Task: estimate the r2SCAN+rVV10 with HSE06 band edges result for P4/nmm LaOCl(001) on F-43m GaAs(100).
Answer: valence offset (film less substrate) -3.27 eV and conduction offset (film less substrate) 1.03 eV

Q: What does r2SCAN+rVV10 with HSE06 band edges give for a cubic Ca(110) contact on orthorhombic Ca3VN3(001) (remark: this method failed a lab check: a barrier's change between two metals on one substrate)?
A: The electron barrier is 0.449 eV and the hole barrier is 1.46 eV.

Task: estimate the r2SCAN+rVV10 result for the cubic Li2S(110)/tetragonal SnO2(100) interface.
Answer: work of separation 0.796 J/m², shortest distance across 1.95 Å and interface dipole -1.01 eV

Q: What does r2SCAN+rVV10 give for the antiperovskite Na3OCl(110)/orthorhombic BaSiN2(010) interface?
A: The work of separation is 0.971 J/m², the shortest distance across is 2.29 Å and the interface dipole is -0.00877 eV.

Q: What does r2SCAN+rVV10 give for BaZrN2 (P4/nmm, No. 129)?
A: The shear modulus is 43 GPa and the Young's modulus is 114 GPa.

Q: What does r2SCAN+rVV10 with HSE06 band edges give for rock-salt MgO(100) with a tetragonal Ca4Sb2O(001) overlayer?
A: The valence offset (film less substrate) is 3.10 eV and the conduction offset (film less substrate) is -2.22 eV.

Task: estimate the r2SCAN+rVV10 result for the bcc W(110)/cubic BaO(100) interface.
Answer: shortest distance across 1.83 Å and interface dipole 3.13 eV

Q: What does HSE06 + spin-orbit coupling give for the MgSe/MgS heterojunction on Zn0.4375Mg0.5625Se(001)?
A: The electron barrier from the first layer into the second is 0.135 eV, the hole barrier from the first layer into the second is 0.665 eV, the calculated first layer's gap is 3.54 eV and the calculated second layer's gap is 4.34 eV.

Task: estimate the r2SCAN+rVV10 with HSE06 band edges result for Pm-3m CsCl(110) on F-43m ThNiSn(110).
Answer: valence offset (film less substrate) -5.22 eV and conduction offset (film less substrate) 1.14 eV

Task: estimate the r2SCAN+rVV10 result for Pm-3m TiRe(111) on P-6m2 WC(10-11).
Answer: work of separation 5.84 J/m², shortest distance across 2.06 Å and contact potential 0.220 eV

Q: What does r2SCAN+rVV10 give for the cubic TiN(100)/trirutile MgTa2O6(100) interface?
A: The shortest distance across is 2.07 Å and the interface dipole is -2.04 eV.

Task: estimate the r2SCAN+rVV10 with HSE06 band edges result for Pmmn Cu3Al(100) on P42/mnm CoF2(100) (remark: this method failed a lab check: a barrier's change between two metals on one substrate).
Answer: electron barrier 2.65 eV and hole barrier 2.31 eV

Task: estimate the r2SCAN+rVV10 result for the cubic ScPt3(100)/rhombohedral Th3N4(0001) interface (remark: this method failed a lab check: work of separation).
Answer: work of separation 2.00 J/m²

Q: What does r2SCAN+rVV10 with HSE06 band edges give for monoclinic MgWO4(010) with a tetragonal InGaSb2(100) [zincblende (110)] overlayer?
A: The valence offset (film less substrate) is 3.19 eV.

Task: estimate the DFT-r2SCAN result for BaY2F8 (C2/m, No. 12).
Answer: volume 14.0 Å³/atom

Q: What does r2SCAN+rVV10 give for P21/c Bi2O3(010) on P63/mmc MoSe2(0001)?
A: The work of separation is 0.283 J/m², the shortest distance across is 3.12 Å and the interface dipole is -0.140 eV.